{"formula": "cubic Y2O3", "sg": "Ia-3", "case": "interstitial O, net spin 0 μB at charge 0 and 1 μB at charge -1, in a metastable form at charge 0", "xc": "DD-r2SCAN", "remark": "a lower electronic state was found; one charge is never the lowest (negative U); one vibration describes it poorly; from an extrapolated curve; such values missed their lab check", "Huang–Rhys factor for lattice relaxation after the charge-state change 0 → -1, evaluated in charge state -1": 150}
{"formula": "Co(CO)3(NO) adsorbed on Si-terminated CoSi2(111) precovered with 5.4 Co per nm²", "case": "slab area 1.12 × 10⁻¹⁴ cm² per cell", "xc": "rev-vdW-DF2", "remark": "this method missed its lab check on clean surfaces; an adsorbed state may be short-lived; it may split as it lands; it binds differently on the clean surface", "change in adsorption energy relative to the clean surface (positive = weaker binding) [eV]": -2.39}
{"formula": "Si2N2O", "sg": "Cmc21", "case": "Ge on Si's site, net spin 1 μB at charge -1 and 0 μB at charge -2", "xc": "HISS", "remark": "one charge is never the lowest (negative U); it has rearranged away from the named sites; the same atoms are lower as another defect; this method missed its lab check", "transition level ε(2-/1-) measured from the VBM [eV]": 5.56, "transition level ε(2-/1-) measured down from the CBM [eV]": 1.87}
{"formula": "the reaction CH3OH* → CH3O* + H* on Ir(111) precovered with 7.8 Cl per nm²", "case": "1.03 nm² cell", "xc": "harmonic transition-state theory on r2SCAN+rVV10//rev-vdW-DF2", "remark": "the same calculation in rev-vdW-DF2 missed its lab check on clean surfaces' barriers; the layer rearranges into a higher form than its reference, and a lower one may exist; the search may have missed a lower arrangement of the layer", "lg(k_fwd/s⁻¹) at 200 °C": -2.1, "lg(k_fwd/s⁻¹) at 300 °C": 0.5, "lg(k_fwd/s⁻¹) at 400 °C": 2.4, "log10 of the backward rate constant in site⁻¹ s⁻¹ at 300 °C and unit coverages": 9.5, "log10 of the reactive sticking coefficient at 300 °C, neglecting site blocking by the layer": -10.2}
{"formula": "2-atom rhenium nucleus on the clean monoclinic HfO2(-111) surface", "case": "prior to any reaction with the substrate", "xc": "HSE06+D3(BJ)//r2SCAN+rVV10", "remark": "the same calculation in r2SCAN+rVV10 missed its lab check; rests on an intact structure that is metastable against reacting with the surface; the heaped form may be barely stable, or a saddle", "E_upright/heaped − E_flat [eV]": 0.76}
{"formula": "RhCl(PF3)2(a) → Rh(PF3)2(a) + Cl(a) on the Rh(211) surface with a preadsorbed silicon density of 4.5 atoms/nm²", "case": "slab area 1.78 × 10⁻¹⁴ cm² per cell", "xc": "harmonic transition-state theory on r2SCAN+rVV10//rev-vdW-DF2", "remark": "the same calculation in rev-vdW-DF2 missed its lab check on clean surfaces' barriers; a bond is so stretched that an adsorbate may be little more than its pieces; it may split as it lands; the barrier may be far too high, as the path may not begin at the reactant's lowest pose; the barrier may be far too high, as the top wasn't joined to the reactant; no saddle, as the path falls straight to the products; the slab's lower magnetic state isn't used; may be too fast, as any rise to the separated fragments isn't counted", "lg(k_fwd/s⁻¹) at 200 °C": 9.6, "lg(k_fwd/s⁻¹) at 300 °C": 10.1, "lg(k_fwd/s⁻¹) at 400 °C": 10.5}
{"formula": "monoclinic Al7InN8", "sg": "Cm, monoclinic", "case": "In-site Sr (Sr_In), chemically ordered alloy", "xc": "hybrid DFT (HSE06)", "remark": "not checked against measurements", "PL band width W(300 K) for electron capture by the 0 state [eV]": 0.61}
{"formula": "gas-phase reaction Hf(MeCp)2(CH3)2 + cyclo[OSiH2OSiH2] → Hf(OSiH2OSiH2(cyclo[C(CH3)CHCHCHCH]))(MeCp)(CH3)2", "case": "second reactant: a molecular model of a siloxane ring of two Si; surface modeled: silica", "xc": "ωB97X-D3(BJ)", "Hirshfeld charge on Hf in the product [e]": 0.68, "Hirshfeld charge of the reaction-site Si atom in the product [e]": 0.40}
{"formula": "HfO4Zr", "sg": "Pc, monoclinic", "case": "Si–W complex (Si_Hf–W_Hf), orthorhombic (polar), alternately stacked (001) planes of Hf and Zr, defect charge +2, C1 point symmetry", "xc": "DFT (r2SCAN)", "mean bond length d_Si–O from the defect Si to its 4 nearest O atoms (96-atom host supercell, 1×1×1 k-mesh) [angstrom]": 1.663, "net μ_spin [Bohr magnetons]": 0}
{"formula": "amorphous In-Ga-Zn oxide (In:Ga:Zn = 2:3:1)", "case": "O atom (neighbours Ga at 1.95 Å (which has 4 O), In at 2.09 Å (4 O), In at 2.26 Å (5 O), In at 2.43 Å (6 O); 2.96 Å from the defect) at an O vacancy holding one H (charge +1; as H on metal; the missing O was bonded to 2 In and 2 Ga; nearest metals Ga at 1.9 Å, In at 2.3 Å, Ga at 2.5 Å, In at 2.8 Å and Ga at 3.6 Å)", "xc": "DFT (r2SCAN)", "remark": "not checked against measurements; a learned potential made the glass; without the cell's charged background, about 0.2 eV higher per unit of positive charge; with the core hole its sign may differ", "initial-state chemical shift of the O 1s binding energy from its mean in the defect-free film [eV]": 0.99, "O 1s binding energy shift without final-state effects, relative to the same atom in the absence of the defect [eV]": 0.52}
{"formula": "near-interface oxygen vacancy in the Al2O3/Ga-terminated GaSb(001) stack", "case": "0.2 Å into the amorphous Al2O3 from interface 1, the upper cation-terminated (001) face of GaSb against Al2O3, total charge +1, reaction: H in the O vacancy → the vacancy + H on a nearby anion", "xc": "HISS + transition-state theory with a kT/h prefactor", "remark": "one path at one site in one model; not checked against measurements", "log10 of the ZPE-corrected forward rate constant in s⁻¹ at 125 °C": -12.8, "log10 of the ZPE-corrected forward rate constant in s⁻¹ at 400 °C": -2.1}
{"formula": "hexagonal La2O3", "sg": "P-3m1", "case": "F on O's site next to Sr on La's site, charge +1, spin 1/2, on the O site with 6 La at a mean 2.73 Å, about C1 symmetry, nucleus: La with 7 O at 2.29 to 2.82 Å, 2.82 Å from the atom with the most spin", "xc": "hybrid DFT (HSE06)", "remark": "a lower, rearranged state exists; the isotropic part lacks core polarization", "isotropic hyperfine constant a_iso of ¹³⁹La [MHz]": -22.8, "lanthanum-139 axial hyperfine parameter b (with A∥ = a + 2b) [MHz]": 7.41}
{"formula": "gaseous NbCl2", "case": "name: niobium dichloride", "xc": "binary-encounter-Bethe (BEB) theory on G0W0 levels//ωB97X-D3(BJ)", "remark": "not checked against measurements", "70 eV total electron ionisation (EI) cross-section [Å²]": 12.4, "100 eV total electron ionisation (EI) cross-section [Å²]": 11.8, "200 eV total electron ionisation (EI) cross-section [Å²]": 9.07, "500 eV total electron ionisation (EI) cross-section [Å²]": 5.20, "1000 eV total electron ionisation (EI) cross-section [Å²]": 3.12}
{"formula": "initially bare Si(111), with adatoms and rest atoms (2×2), after adsorbing 0.7 HF per nm²", "case": "1.53 nm² cell", "xc": "r2SCAN+rVV10", "remark": "a rebuilt layer, which a real surface needn't reach; this method missed its lab check on level shifts", "E_vac(modified) − E_vac(unmodified), each relative to the potential deep in the slab [eV]": 0.05}
{"formula": "HfSiO4", "sg": "I41/amd", "case": "W on Hf's site", "xc": "DD-RSH-CAM", "FWHM at 300 K of the luminescence from hole capture by a centre of charge 0 [eV]": 0.81}
{"formula": "pristine Cu(110)", "case": "Cl atom (in ClMoO2; bonded to Mo, and to Cu of the surface) of the adsorbed product of the step MoO2Cl2 → MoO2Cl* + Cl*, 0.93 nm⁻² coverage", "xc": "RPBE ΔSCF on r2SCAN+rVV10 geometries", "remark": "not checked against measurements; not fully relaxed in its magnetic state; the product may have lower forms", "ΔBE(Cl 2p3/2) vs. Cl bonded to Mo in MoO2Cl2(g) (adsorbate-free surface work function Φ added) [eV]": -3.16}
{"formula": "4H-CSi", "case": "Si-site Au (Au_Si), 4H polytype, charge -2, spin 1/2, on the hexagonal site of Si, about Cs symmetry, nucleus: Si with 4 C at 1.80 to 1.90 Å, 3.12 Å from the atom with the most spin, mean of 2 alike", "xc": "hybrid DFT (HSE06)", "remark": "the isotropic part lacks core polarization", "²⁹Si principal hyperfine coupling constant (smallest in magnitude) [MHz]": -9.00, "intermediate-magnitude principal value of the ²⁹Si hyperfine tensor [MHz]": -9.51, "²⁹Si principal hyperfine coupling constant of largest magnitude [MHz]": -11.5}
{"formula": "Ni3Si", "sg": "Pm-3m", "case": "Ge migration by the vacancy mechanism, starting from Ge on Ni's site and a vacancy of Ni, whose lowest pair has Ge moved to Si's site", "xc": "DFT (r2SCAN)", "remark": "this method missed its lab check; an upper bound", "Ea for diffusion at constant cv [eV]": 0.82}
{"formula": "3R-MoS2", "sg": "R3m", "case": "I on S's site, on the 3a site with 3 Mo neighbours at a mean 2.40 Å", "xc": "r2SCAN+rVV10 with HSE06 band edges", "remark": "this method missed its lab check on levels", "0–0 transition energy for hole capture starting from charge state 0 [eV]": 1.02, "Franck–Condon shift for hole capture at charge 0 [eV]": 0.05, "FWHM at 300 K of the luminescence from hole capture by a centre of charge 0 [eV]": 0.12}
{"formula": "surface step Al(N(CH3)2)2(a) → Al(N(CH3)2)(a) + N(CH3)2(a) over the Al-terminated (100) surface of NiAl", "xc": "rev-vdW-DF2", "r(Al···N) of the scissile bond in the transition structure [angstrom]": 2.85, "abs(ν_imag) at the TS, rigid slab [cm⁻¹]": 155, "Bader charge on the adsorbate in the transition state (net) [e]": -1.27, "ZPE(TS) − ZPE(reactant state) [eV]": -0.08}
{"formula": "MoSi2", "sg": "I4/mmm", "case": "cleavage through a sheet of As on Si sites in the (001) plane, C11b structure, 2.44 As per nm² or 1 per 4 primitive cells of the plane, neutral cell, cut between atomic planes 1.33 Å apart, with Si outermost on both sides", "xc": "DFT (r2SCAN)", "decohesion stress at 2.2 Å opening without atomic relaxation [GPa]": 4.10}
{"formula": "Cu3Al", "sg": "Pmmn", "case": "O at a vacancy of Cu near Cu on Al's site, with the a axis shorter than b", "xc": "LAK + defect scattering theory", "remark": "not checked against measurements", "isotropic average of the dilute-limit defect resistivity per at.% [μΩ cm per at.%]": 16.0}
{"formula": "cubic InP", "sg": "F-43m, cubic", "case": "Se–vacancy complex (Se_P–V_In), global-minimum configuration found for each charge state", "xc": "DD-r2SCAN", "transition level ε(2-/1-) measured from the VBM [eV]": 0.74, "pressure dependence of the (-1/-2) level above EV, d(ET − EV)/dP [meV/GPa]": -27, "pressure coefficient of the depth of the (-1/-2) charge transition level below the conduction band edge [meV/GPa]": 115}
{"formula": "Ru-for-Cu substitution at the (211) twin boundary in θ-CuAl2", "case": "1 solute atom per 0.74 nm²", "xc": "DFT (PBEsol)", "remark": "not checked against measurements", "energy of the solute at its most stable segregation site minus that on a substitutional site in bulk CuAl2 [eV]": -0.33}